Compound; Space group; Functional; Result
spinel zinc orthosilicate; -; r2SCAN; bulk elastic modulus 211 GPa
trigonal Zr₂KN₃; #164; r2SCAN; magnetic moment per atom 0.0 μB per atom